amorphous-phase Ga₂O₃, 108 O atoms, defect-free, quenched sample 6 by HSE06 on r²SCAN geometries (remark: such values missed their lab check; a learned potential made the glass) -> mean absolute ¹⁷O NQCC (C_Q) over all O nuclei 5.32 MHz, site-averaged magnitude of the ¹⁷O NMR quadrupolar coupling C_Q (4 sites with 2 metal atoms in the first coordination shell) 5.38 MHz, site-averaged magnitude of the ¹⁷O NMR quadrupolar coupling C_Q (97 sites with 3 metal atoms in the first coordination shell) 5.50 MHz, site-averaged magnitude of the ¹⁷O NMR quadrupolar coupling C_Q (7 sites with 4 metal atoms in the first coordination shell) 2.73 MHz
short-circuited W(110)/Pca2_1-HfO₂(001)/W(110) heterostructure, 8 cation planes thick, bcc W strained to fit the film, abrupt single-domain model, polarization counted from cubic fluorite, with 1 O added for each outermost cation at its top interface, polarized away from the top interface by RPBE on r²SCAN+rVV10 geometries (remark: not checked against measurements) -> change in electron barrier height at the top interface relative to the stoichiometric interface 0.21 eV
AlAs (110) surface, otherwise clean, reaction PHC(CH3)3* → PH* + H* + CH2C(CH3)2(g) (β-hydride elimination; the group's β H atom goes to a surface As atom that is bonded to its site) at two bonded surface atoms (Al-PHC(CH3)3 and As-H), 1.36 nm² cell by transition-state theory on HSE06-D3(BJ)//r²SCAN+rVV10 (remark: not checked against measurements; a lower path may exist; its electronic state is in doubt) -> log k (base 10, s⁻¹), 400 °C -8.6, log k (base 10, s⁻¹), 550 °C -4.4, log k (base 10, s⁻¹), 700 °C -1.5
a-InGaZnO (In:Ga:Zn = 1:1:4), Ga atom (bonded to 5 O; to 4 O without the defect; 2.71 Å from the defect) at interstitial H (charge +1; as a hydroxyl; nearest metals Zn at 2.3 Å, Ga at 2.6 Å, Ga at 2.7 Å, In at 2.9 Å and Zn at 2.9 Å) by HSE06 on r²SCAN geometries (remark: such values missed their lab check; a learned potential made the glass) -> nuclear quadrupole coupling constant C_Q of ⁷¹Ga 27.6 MHz
rutile GeO₂, tungsten at the germanium position by r²SCAN (remark: this charge state isn't settled) -> d_min(W–O), q = +2 1.90 Å, distance of the W atom from the lattice site, charge +2 0.00 Å, d_min(W–O), q = +1 1.93 Å, distance of the W atom from the lattice site, charge +1 0.00 Å
pristine InP(110) surface, etch step *PH2 + *PH → *P + PH3(g) (PH3 forming from PH2 and a neighbouring PH; once the site has reacted with 3 HF), 1.47 nm² cell by RPBE//r²SCAN+rVV10 (remark: not checked against measurements; a better way to the gas may need less; a higher saddle may lie on the way; the initial surface may have a lower form; the reference surface relaxed to a lower form; the saddle covers only a later part of the step) -> overall barrier including desorption (largest rise from any state to a later one) 0.86 eV
a-InGaZnO (In:Ga:Zn = 2:3:1), Ga atom (bonded to 4 O; 3.52 Å from the defect) at an O vacancy (charge 0; the missing O was bonded to 2 Ga and 1 Zn; nearest metals Ga at 0.9 Å, Ga at 2.0 Å, Zn at 2.2 Å, Zn at 2.9 Å and Ga at 3.2 Å) by r²SCAN (remark: not checked against measurements; a learned potential made the glass; includes a lasting rearrangement of the glass; with the core hole its sign may differ) -> initial-state Ga 1s core-level binding energy shift relative to the Ga average in the defect-free film 0.38 eV, initial-state contribution to the Ga 1s binding energy shift, referenced to the same atom with no defect present -0.15 eV
short-circuited Mo(110)/Pca2_1-Hf₀.₅Zr₀.₅O₂(001)/Mo(110) heterostructure, 8 cation planes thick, ordered alloy, bcc Mo strained to fit the film, abrupt single-domain model, polarization counted from cubic fluorite, with V in place of all the outermost cations and 1/2 O added for each outermost cation at its top interface by LDA on r²SCAN+rVV10 geometries (remark: not checked against measurements; sensitive to spin) -> Δ[(φn,top + φn,bottom)/2] between polarization states (up − down) 0.14 eV
a-InGaZnO (In:Ga:Zn = 4:1:1), In atom (neighbours O at 2.09, 2.09, 2.13, 2.15, 2.29 and 2.48 Å; nearest metal Zn at 2.98 Å; 3.23 Å from the defect) at interstitial H (charge +1; as a hydroxyl; nearest metals In at 2.7 Å, Zn at 2.7 Å, Zn at 2.8 Å, In at 2.8 Å and In at 2.9 Å) by r²SCAN (remark: not checked against measurements; a learned potential made the glass; without the cell's charged background, about 0.2 eV higher per unit of positive charge; with the core hole its sign may differ) -> initial-state In 1s core-level binding energy shift relative to the In average in the defect-free film -0.09 eV, initial-state contribution to the In 1s binding energy shift, referenced to the same atom with no defect present 0.43 eV
amorphous In-Ga-Zn oxide (In:Ga:Zn = 1:4:1), In atom (bonded to 4 O; 3.16 Å from the defect) at interstitial H (charge +1; as a hydroxyl; nearest metals Ga at 2.4 Å, Ga at 2.4 Å, Ga at 2.8 Å, Zn at 3.0 Å and Ga at 3.1 Å) by r²SCAN (remark: such values missed their lab check, which had only other elements; a learned potential made the glass) -> ¹¹⁵In C_Q 236 MHz, quadrupole asymmetry parameter η 0.61
hydroxylated rutile SnO2(110), with 4.7 terminal OH and 4.7 bridging OH per nm², reaction O-H* + O-SnMe(NMe2)2* → (O)2SnMe(NMe2)* + HNMe2 (later ligand exchange; following O-H* + SnMe(NMe2)3 → O-SnMe(NMe2)2* + HNMe2; the grafted Sn is bonded to one O and one OH of the surface), 1.29 nm² cell by RPBE//r²SCAN+rVV10 (remark: r2SCAN+rVV10 missed its lab check on barriers; other bonds change too; sensitive to the slab's thickness) -> reverse reaction barrier relative to the adsorbed product state 0.53 eV, overall energy barrier including desorption (largest rise from any state to a later one) 0.32 eV
alpha-Al₂O₃ (space group No. 167), copper interstitial defect, net spin 1 μB at charge 0 and 0 μB at charge -1, in a metastable form at charge -1 by HISS (remark: one charge is never the lowest (negative U); such values missed their lab check) -> ΔE_rel at q = 0, initial geometry q = -1 1.76 eV, ΔE_rel at q = -1, initial geometry q = 0 1.60 eV
gallium-doped wurtzite Zn₀.₆₇Mg₀.₃₃O (8.33% of the cation sites) with 4.17% compensating cation vacancies, stress-free, one quasi-random Zn26Mg16Ga4O48 cell by r²SCAN (remark: not checked against measurements) -> k_t² 19.1 %
α-quartz SiO₂ (space group No. 154), sulfur at the oxygen position neighboring tin at the silicon position, charge +3, spin 1/2, about C1 symmetry, nucleus: S with 2 O at 1.55 Å, part of the defect and with the most spin by PBEsol on HSE06 geometries (remark: the sign means little, as η is near 1) -> CQ(³³S) -30.9 MHz
diffusion of the Al self-interstitial along the coincidence interface of Al3Sc(111) with Ru(0001), matched at 3:13 surface cells, rotated by 16.1°, Ru strained by 2.7% and 2.7% by PBEsol (remark: the same calculation in r2SCAN missed its lab check; an idealized interface; may depend on the cell's width; metastable, as the host can rebuild around the defect) -> segregation energy of the defect from the Al₃Sc lattice interior (negative = trapped at the boundary) -1.65 eV
N₂H₄(ads) → NH₂NH(ads) + H(ads) on Mo(110) at a PF₃ precoverage of 3.6 nm⁻², 1.12 nm² cell by harmonic transition-state theory on optB88-vdW//rev-vdW-DF2 (remark: the same calculation in rev-vdW-DF2 missed its lab check on clean surfaces' barriers; the barrier may be too high, as the path starts above the reactants' lowest state) -> log10 of the rate constant of the forward reaction in s⁻¹ at 200 °C 5.2, log10 of the rate constant of the forward reaction in s⁻¹ at 300 °C 6.6, log10 of the rate constant of the forward reaction in s⁻¹ at 400 °C 7.5, log10 of the reverse rate constant in s⁻¹ at 300 °C, per site at unit coverages -3.0
gaseous PH2(OMe), name: methoxyphosphine by G0W0@ωB97X-D3(BJ)//ωB97X-D3(BJ) (remark: not checked against measurements) -> electron binding energy of occupied level 8, numbered downward from the highest with degenerate levels taken together 20.3 eV, electron binding energy of occupied level 9, numbered downward from the highest with degenerate levels taken together 23.3 eV, electron binding energy of occupied level 10, numbered downward from the highest with degenerate levels taken together 32.0 eV
fluorinated (001)-oriented m-HfO₂ slab with 7.6 bridge-bonded F atoms per nm², C atom (bonded to 2 O) of intact adsorbed CO2, coverage 0.95 per nm² by PBEsol ΔSCF on r²SCAN+rVV10 geometries (remark: its lab check passed, but had no case like this; one of several forms of this termination; the surface is metastable, as it has a lower form; less sure, as electrons probably drifted into a level that the hole pulls down) -> EB(C 1s) (adsorbate-free surface E_vac = 0, calibrated to one experimental line) 296.82 eV
amorphous form of HfOF₂, ligand transfer F* + Sn(acac)2 → acac* + SnF(acac), which hands acac to a top Hf atom (originally bonded to 6 F), 1.39 nm² cell by rev-vdW-DF2//r²SCAN+rVV10 (remark: not checked against measurements; one site of one small amorphous model) -> energy of the deepest minimum found relative to the separated reactants -2.57 eV, ΔE (most strongly bound state found → separated products) 1.83 eV
bilayer of GaSe-type GaInS2 (S-Ga-In-S from the bottom) on SnSe2 midway between AbC AbbA and AbC BccB stacking, sites lettered from the bottom, anions in capitals, strained to a common lattice by rev-vdW-DF2 (remark: not checked against measurements; sensitive to the choice of valence shells) -> energy relative to AbC AbbA stacking 20.38 meV per unit cell, interlayer distance between facing atomic planes 3.176 Å
amorphous gallium zinc oxide with an atomic Ga:Zn ratio of 1:1, Zn atom (bonded to 4 O; 2.52 Å from the defect) at interstitial H (charge -1; as a hydroxyl; nearest metals Zn at 2.2 Å, Zn at 2.3 Å, Zn at 2.4 Å, Zn at 2.5 Å and Zn at 2.8 Å) by r²SCAN (remark: such values missed their lab check; a learned potential made the glass; metals trap two of the electrons; includes a lasting rearrangement of the glass; the sign means little, as η is near 1) -> zinc-67 quadrupolar coupling C_Q -13.9 MHz, quadrupole asymmetry parameter η 1
amorphous indium zinc oxide with an atomic In:Zn ratio of 1:2, O atom (bonded to 4 Zn; to 5 Zn without the defect; 3.43 Å from the defect) at interstitial H (charge -1; as a hydroxyl; nearest metals Zn at 2.2 Å, Zn at 2.4 Å, Zn at 2.5 Å, Zn at 2.5 Å and Zn at 2.6 Å) by r²SCAN (remark: such values missed their lab check; a learned potential made the glass; it may ionize in a larger cell; metals trap two of the electrons, and in HSE06 such forms are almost never as stable as charge +1; includes a lasting rearrangement of the glass) -> NQCC C_Q for ¹⁷O -2.53 MHz, quadrupole asymmetry parameter η 0.43
AlN(101̄0) passivated with one OH group on every outermost Al and one H atom on every outermost N, band of the O-H stretch of OH bonded to Al (one mode per cell) at the reacting site after the step O-H* + MoO2Cl2 → O-MoO2Cl* + HCl, 0.9 nm² cell by rev-vdW-DF2 (remark: the product may have lower forms) -> mean internuclear distance r of the bonds taking part in the stretch 0.971 Å
C (space group Fd-3m), Se on C's site, net spin 0 μB at charge +2 and 1 μB at charge +1 by HISS (remark: this method missed its lab check) -> charge-state transition level (+2/+1) referenced to the VBM 3.41 eV, charge-state transition level (+2/+1) under the CBM 2.61 eV
hexagonal La2O3 (space group P-3m1), Bi on La's site, charge +1, spin 1/2, about C3v symmetry by r²SCAN on HSE06 geometries (remark: this charge is never the stable one) -> total net spin on bismuth atoms 0.18 electrons, total net spin on lanthanum atoms 0.01 electrons, total net spin on oxygen atoms 0.81 electrons
Cl-doped ZnTe (F-43m, 6.25% of Te sites substituted, 1.1×10²¹ cm⁻³), periodic array of neutral dopants, at the undoped r2SCAN+rVV10 lattice, no spin-orbit coupling by TASK on r²SCAN geometries (remark: not checked against measurements) -> position of the L conduction-band minimum relative to Ec before doping 0.263 eV, change in L-valley energy upon doping, measured from the conduction band edge 0.283 eV
tetragonal Nb₄N₃ (space group No. 139), gold at the niobium position, the lowest of the inequivalent sites, rich limits set by the pure elements or spontaneous vacancies, ignoring other compounds by optB86b-vdW on r²SCAN geometries (remark: not checked against measurements) -> Au impurity formation energy in the Nb-rich limit, referenced to bulk Au 3.70 eV, Au impurity formation energy in the N-rich limit, referenced to bulk Au 1.69 eV
ZrHfO₄ (space group No. 7), lanthanum at the zirconium position neighboring tungsten at the hafnium position, polar orthorhombic phase, Hf and Zr in alternate (001) planes, charge 0, spin 1/2, about C1 symmetry, nucleus: La with 8 O at 2.29 to 2.89 Å, part of the defect, 3.74 Å from the atom with the most spin by r²SCAN on HSE06 geometries -> net unpaired spin inside the atomic Voronoi polyhedron 0.001 electrons
amorphous indium gallium oxide with an atomic In:Ga ratio of 1:1, Ga atom (bonded to 5 O and 1 H; to 4 O without the defect; 1.97 Å from the defect) at an O vacancy with one H 2.1 Å away (charge -1; as H on metal; the missing O was bonded to 3 Ga; the metals nearest to the vacant site are Ga at 1.7 Å, In at 1.7 Å, Ga at 2.7 Å, Ga at 3.3 Å and Ga at 3.4 Å) by LAK on r²SCAN geometries (remark: such values missed their lab check; a learned potential made the glass; metals trap two of the electrons, and in HSE06 such forms are almost never as stable as charge +1; includes a lasting rearrangement of the glass) -> nuclear quadrupole coupling constant C_Q of ⁷¹Ga 7.4 MHz
amorphous In-Ga-Zn oxide (In:Ga:Zn = 1:3:6), Zn atom (bonded to 4 O; 2.42 Å from the defect) at interstitial H (charge -1; as a hydroxyl; nearest metals Zn at 2.3 Å, Zn at 2.4 Å, Ga at 2.6 Å, Zn at 2.6 Å and In at 3.0 Å) by HSE06 on r²SCAN geometries (remark: such values missed their lab check; a learned potential made the glass; metals trap two of the electrons, and in HSE06 such forms are almost never as stable as charge +1; includes a lasting rearrangement of the glass) -> zinc-67 quadrupolar coupling C_Q -15.6 MHz
pristine Rh(111), ordered monolayer of the thiol C11H22S (R-SH → RS* + ½ H2, R = undec-10-enyl) by rev-vdW-DF2 (remark: this kind of calculation missed its lab check) -> most stable coverage by energy per molecule (among 4.02, 4.6 and 5.36) 4.02 molecules/nm²
the reaction Ni(CH2CHCH2)* → Ni(CH2CHCH)* + H* on Al-terminated Ni2Al3(10-11) by RPBE//rev-vdW-DF2 -> transition-state energy relative to the adsorbed reactant 1.17 eV